Simulation summary

Task: estimate the r2SCAN meta-GGA result for Co diffusing by the vacancy mechanism in RhAl (rhodium aluminide) (Pm-3m, #221) (on Rh's site, paired with a vacancy of Rh, rich limits set by the pure elements or spontaneous vacancies, ignoring other compounds) (remark: this method missed its lab check; an upper bound; diffusion in real samples may be far faster).
Answer: activation energy of diffusion with equilibrium vacancies (Rh-rich) 5.40 eV and activation energy of diffusion with equilibrium vacancies (Al-rich) 3.62 eV